Simulation summary

| compound | case | functional | remark | ¹⁷O QCC (C_Q) [MHz] | quadrupole asymmetry parameter η |
|---|---|---|---|---|---|
| amorphous InGaZnO4 of low density (5.53 g/cm³) | O atom (bonded to 2 In and 1 Zn; 3.47 Å from the defect) at an O vacancy (charge +2; the missing O was bonded to 3 In; nearest metals In at 2.3 Å, In at 2.4 Å, In at 3.0 Å, Ga at 3.5 Å and In at 3.6 Å) | r2SCAN meta-GGA | such values missed their lab check; a learned potential made the glass; includes a lasting rearrangement of the glass | 5.87 | 0.51 |